formula & symmetry & case & measured & theory & remark & result \\
\hline
silver(I) selenide & #19 & - & - & BLYP+D3 & - & theoretical gap between filled and empty levels 0.000 eV \\
ZrCeO$_{2}$S$_{2}$ & #160 & two-dimensional crystal, 1 layer & - & PBE+D3(BJ) & - & mean distance to the nearest neighbour 2.368 Å; height between the outermost atoms 5.981 Å; lattice constant a 3.775 Å \\
RuNi & #123 & (101) face, 10.5 Å film & - & r2SCAN+rVV10 & doubtful: it includes the strain energy of another functional's geometry & surface energy 2.61 J/m² \\
ZrHfCN & #160 & neutral Hf vacancy, 28-atom cell, from the pure elements & - & PET-OMAD-S (machine-learned potential) & - & defect formation energy 6.04 eV \\
HfPtSi2 & Pmn21 & (100) surface, 4.1 Å film & - & DFT (PBE) & - & work function 4.51 eV \\
InAg$_{3}$ & #187 & - & - & r2SCAN+SOC & doubtful & density of states within about 0.2 eV of the Fermi level 0.297 states/eV per atom; mean Fermi velocity 9.734 10⁵ m/s \\
Sn$_{2}$CGe & #160 & - & - & PBE+D3(BJ) & doubtful & mean Fermi velocity 4.640 10⁵ m/s \\
CuAg$_{2}$IrCo$_{8}$ & #6 & - & - & DFT (PBEsol) & - & density 10.94 g/cm³; mean distance to the nearest neighbour 2.459 Å; lattice constant a 6.066 Å; lattice constant b 2.584 Å; lattice constant c 9.472 Å; β of the conventional cell 105.3 ° \\
InSb$_{3}$Se$_{3}$Te$_{3}$ & - & two-dimensional crystal & - & PBE+D3 & doubtful & electron affinity 4.77 eV \\
Heusler AlMn$_{2}$V & #225 & (110) face, 10.1 Å film & - & r2SCAN meta-GGA & doubtful & density of states within about 0.2 eV of the Fermi level 0.442 states/eV per atom; spin polarisation near the Fermi level 18.59 %; largest spin moment on one atom 3.720 μB \\
In$_{2}$CuPS$_{2}$ & #119 & (100) face, 4.0 Å film & - & DFT (PBEsol) & - & electron affinity 4.24 eV \\
GeSiO$_{4}$ & #9 & - & - & PET-MAD-S 1.6 (machine-learned potential) & - & volume 15.5 Å³ per atom \\
Ag$_{2}$Sr & #74 & (110) face, 6.2 Å film & - & DFT (PBE) & - & surface energy 0.68 J/m² \\
Ti$_{2}$ZrPb$_{3}$O$_{9}$ & #8 & Cl-for-O substitution (site 3 of 6), 1 in 18 & - & DFT-LDA & - & lattice constant a 10.07 Å; lattice constant b 5.571 Å; lattice constant c 7.040 Å; mean distance from the doped site to its 2 nearest neighbours 2.547 Å; change in volume per atom 3.662 % \\
zirconium oxide & #29 & (100) face, 5.3 Å film & - & DFT (PBEsol) & - & distance between the film's outermost nuclei 4.504 Å \\
β-elemental tin & - & (110) face, 10.5 Å film & Sn (I41/amd): mean surface energy = 0.685 J/m² (in Sn vapour, wire stretching) & DFT (PBE) & - & surface energy 0.47 J/m² \\
YTaSe6 & Pm & sheet, 2 layers & - & DFT-LDA & doubtful & work function 5.74 eV \\
Ga$_{2}$ZnLi$_{2}$Na$_{4}$ & #8 & - & - & PET-OMat-S (machine-learned potential) & doubtful: the cell and its end members may not have kept one structure & energy of mixing from Na6ZnGa2 and Li6ZnGa2 in the C2/m structure 43.24 meV/atom \\
GST-124 & #160 & two-dimensional crystal, 1 layer & - & rev-vdW-DF2 & doubtful & electron affinity 4.94 eV \\
NiPdSi$_{2}$ & #26 & - & - & AM05 & doubtful: it includes the strain energy of another functional's geometry & energy of formation -0.57 eV per atom \\
SiC$_{3}$ & #42 & - & - & GFN1-xTB (tight binding) & doubtful & mean electron mass 0.78 electron masses \\
AlGa$_{2}$Sb$_{3}$ & #156 & (11$\bar{2}$0) face, 6.6 Å film & - & DFT-LDA & - & ionization potential 4.80 eV \\
YAlN2 & R-3m & - & - & DFT (PBEsol) & - & lattice constant a 3.195 Å; lattice constant c 15.30 Å; density 5.300 g/cm³; mean distance to the nearest neighbour 2.201 Å; shortest distance between two atoms 2.156 Å \\
MnP-type PdSi & Pnma & - & formation enthalpy = -0.28 eV/atom & DFT (PBE) & - & energy of formation -0.53 eV per atom \\